First-principles data

compound  system  functional  remark  result
interstitial O in amorphous Ga2O3  at a site where it rests at charge 0 as a peroxide ion, with O bonded to Ga at 1.95 Å, Ga at 1.97 Å, and O bonded to Ga at 1.91 Å, Ga at 2.03 Å, Fermi level at the conduction band minimum, against ½O2  HSE06 (relaxed in HSE06)  a learned potential made the glass; not checked against measurements, and a related check on crystals missed; one site in one model; includes a lasting rearrangement of the glass  E^f (q = -2) -2.40 eV
CH2CH2I on CH2CHCH2/Ir(111) at a precoverage of 2.9 CH2CHCH2/nm²  1.03 nm² cell  r2SCAN+rVV10//rev-vdW-DF2  the same calculation in rev-vdW-DF2 missed its lab check on clean surfaces; the layer rearranges into a higher form than its reference, and a lower one may exist  formation energy relative to CH4(g), HI(g) and H2(g) 0.95 eV; change in adsorption energy relative to the clean surface (positive = weaker binding) 0.62 eV
HCOO on PF3/Rh(111) at a precoverage of 3.0 PF3/nm²  1.01 nm² cell  rev-vdW-DF2  this method missed its lab check on clean surfaces  formation energy relative to H2O(g), CH4(g) and H2(g) 1.08 eV; change in adsorption energy relative to the clean surface (positive = weaker binding) -0.05 eV
interstitial H near the interface of nitrided SiO2 on 4H-SiC(11-20)  2.1 Å into the amorphous SiO2 from interface 1, bonded to 1 N at charge +1, bonded to 1 Si at charge -1, Fermi level at the VBM of 4H-SiC, against H2 molecules  DFT (r2SCAN)  one site in one model; its depth differs with its charge; not checked against measurements  defect formation energy E_f for q = +1 -1.06 eV